| Compound | System | Method | Remark | Result |
|---|---|---|---|---|
| amorphous SiO2 surface bearing 4.1 OH groups per nm² | reaction O-H* + Si2H6 → O-SiH3* + SiH4, 1.45 nm² surface unit cell | rev-vdW-DF2//r2SCAN+rVV10 | r2SCAN+rVV10 missed its lab check on barriers; a higher saddle may lie on the way; an unconfirmed saddle; one patch of a glass that a learned potential made; the slab has a lower form | activation energy from the adsorbed state 1.82 eV; transition-state energy relative to the separated reactants 1.31 eV |
| amorphous HfO2 surface bearing 6.7 OH groups per nm² | reaction AlMe2(OiPr) → AlMe(OiPr)* + Me* (AlMe2(OiPr) = isopropoxodimethylaluminium), 1.19 nm² surface unit cell | ωB97M-V//r2SCAN+rVV10 | r2SCAN+rVV10 missed its lab check on barriers; includes a rearrangement of the surface; one patch of a glass that a learned potential made | activation energy from the adsorbed state 0.86 eV |
| NH2/NH-terminated β-Si3N4(0001) (6.0 NH2/nm², 6.0 NH/nm²) | etch step (*N)2(*NH)Si(OH) + HF(g) + H2O(g) → (*N)2SiF(OH)···*NH2 + H2O(g) (HF adding across the Si-N back bond (to *NH), with H2O as the proton's relay), 1.50 nm² supercell | RPBE//r2SCAN+rVV10 | r2SCAN+rVV10 missed its lab check on barriers | activation barrier relative to the adsorbed reactants 1.44 eV; transition-state energy relative to the separated reactants 0.77 eV; reverse activation energy from an intermediate 0.73 eV |
| bare (10-10) surface of wurtzite ZnO | etch step COF2(g) → COF (on 1 O and 1 Zn) + F (on 2 Zn) (COF2 breaking its C-F bond), 1.34 nm² supercell | r2SCAN+rVV10 | not checked against measurements; the path starts from an adduct; the saddle covers only a later part of the step | activation barrier relative to the adsorbed reactants 0.14 eV; transition-state energy relative to the separated reactants -1.35 eV |
| Si0.5Ge0.5(100)-(2×1), with one F on each dimer atom | etch step (*Ge)2SiF2 + HF(g) → (*Ge)SiF3 + *GeH (HF breaking the Si-Ge back bond; once the site has reacted with 1 F2), at a site where one Si atom starts bonded to F at 1.58, F at 1.59, Ge at 2.37, Ge at 2.37 Å, 1.22 nm² cell | HSE06-D3(BJ)//r2SCAN+rVV10 | r2SCAN+rVV10 missed its lab check on barriers; one random arrangement of the alloy | activation barrier relative to the adsorbed state 1.53 eV; transition-state energy relative to the separated reactants 1.11 eV; barrier height for the reverse reaction 1.97 eV |
| H-covered Si(001)-2×1, with one C atom just under the site | reaction BH3(g) + H* → BH2* + H2(g) (exchange with a surface group; the two bonds swap partners) at a surface Si atom, surface cell area 2.36 nm² | r2SCAN+rVV10 | not checked against measurements; a barrierless path may exist; a higher saddle may lie on the way; the saddle covers only a later part of the step; the saddle may be that of another motion | activation barrier relative to the start of the reaction pathway 0.45 eV; transition-state energy relative to the separated reactants -0.11 eV; reverse activation barrier measured from the adsorbed final state 0.16 eV |
| a-MoO3 surface (4.1 OH nm⁻²) representing the native oxide of molybdenum | reaction [C2H3O2]* + Hf(NMe2)4 → NMe2* + [C2H3O2]Hf(NMe2)3* (Hf(NMe2)4 = tetrakis(dimethylamido)hafnium) at a full inhibitor layer of acetic acid (bound by AcOH + OH* → C2H3O2* + H2O; 4.1 per nm²), 1.46 nm² surface unit cell | r2SCAN+rVV10 | not checked against measurements; a lower path may exist; from a constrained structure, not a true saddle; includes a rearrangement of the surface; one patch of a glass that a learned potential made; the reference layer relaxed to a lower form | activation energy from the adsorbed state 0.38 eV |
| W(110) with 3.5 F/nm² on the terrace | etch step *WF2 + *F → WF3(g) (the W is an adatom, and takes F from the terrace), surface unit cell of 1.13 nm² | rev-vdW-DF2//r2SCAN+rVV10 | not checked against measurements; a higher saddle may lie on the way; a lower path may exist | activation energy 0.96 eV; reverse reaction barrier with the products still adsorbed 0.06 eV |
| clean (001) surface of C54-TiSi2 | reaction Mo(MeCp)(CO)2(NO) → O* + C8H7MoNO2* (Mo(MeCp)(CO)2(NO) = dicarbonyl(methylcyclopentadienyl)(nitrosyl)molybdenum), 1.57 nm² surface unit cell | r2SCAN+rVV10 | this method missed its lab check on barriers; other bonds change too; the adsorbed molecule has a nearly broken bond; the slab has a lower form | activation energy from the adsorbed state 0.16 eV |
| otherwise H-covered Si(001)-2×1, with one Sn atom in the nearest like top site that isn't bonded to the site | reaction Cl* + H* → HCl(g) (recombinative desorption) at the two atoms of one dimer (Si-Cl and Si-H), 2.36 nm² cell | HSE06-D3(BJ)//r2SCAN+rVV10 | r2SCAN+rVV10 missed its lab check on barriers; no saddle was found | activation energy 3.03 eV |
| (111) surface of silicon with every outermost atom terminated by a single hydrogen atom | etch step (*Si)GeHCl2 + HF(g) → *SiH + GeHCl2F(g) (HF breaking the last Ge-Si back bond), 1.15 nm² supercell | r2SCAN+rVV10 | this method missed its lab check on barriers | activation barrier relative to the adsorbed reactants 2.02 eV; transition-state energy relative to the separated reactants 1.73 eV; E(TS) − E(adsorbed products) 1.95 eV |
| Ge(100)-(2×1), with one Cl on each dimer atom | etch step (*Ge)2(*GeCl)GeCl + HF(g) → (*Ge)2(*GeCl)GeF + HCl(g) (HF replacing Cl), 1.28 nm² cell | HSE06-D3(BJ)//r2SCAN+rVV10 with a ωB97M-V cluster correction | r2SCAN+rVV10 missed its lab check on barriers | activation barrier relative to the adsorbed reactants 1.12 eV; transition-state energy relative to the separated reactants 0.86 eV; E(TS) − E(adsorbed products) 0.61 eV; max(E_later − E_earlier) over all pairs of states on the reaction pathway, desorption included 1.12 eV |
| Rh(111) with 1.0 F/nm² on the terrace | etch step *RhF2 + *F → RhF3(g) (the Rh is an adatom, and takes F from the terrace), surface unit cell of 0.99 nm² | rev-vdW-DF2//r2SCAN+rVV10 | not checked against measurements; a higher saddle may lie on the way; its electronic state is in doubt; r2SCAN+rVV10's magnetism here may be an artefact | activation energy 0.44 eV; reverse reaction barrier with the products still adsorbed -0.04 eV |
| clean (111) surface of copper | reaction [C2H4S]H* + RuO4 → [C2H4S]ORuO2(OH)* at a full inhibitor layer of ethanethiol (bound by EtSH → C2H5S* + ½ H2; 6.1 per nm²), 1.48 nm² surface unit cell | rev-vdW-DF2//r2SCAN+rVV10 | not checked against measurements; the adsorbed precursor is ionized, so this holds only at about one per cell | activation energy from the adsorbed state 1.16 eV |
| alpha-AlF3 (01-12) slab with one surplus AlF3 formula unit on the surface | ligand transfer F* + SiCl4 → Cl* + SiFCl3, which hands Cl to the added Al atom (originally bonded to 5 F; already with 2 Cl in place of as many F), surface unit cell of 1.92 nm² | r2SCAN+rVV10 | this method missed its lab check on barriers; a higher saddle may lie on the way; the barrier may be largely the molecule's release from another site | activation barrier relative to the adsorbed state 0.77 eV; transition-state energy relative to the separated reactants 0.07 eV |
| amorphous Al2O3 surface bearing 7.2 OH groups per nm² | reaction TiCl4 → TiCl3* + Cl*, 1.11 nm² surface unit cell | optB88-vdW//r2SCAN+rVV10 | r2SCAN+rVV10 missed its lab check on barriers; an unconfirmed saddle; one patch of a glass that a learned potential made; other bonds change too; the saddle may be that of another motion; the slab has a lower form | activation energy from the adsorbed state 0.39 eV; transition-state energy relative to the separated reactants -1.12 eV |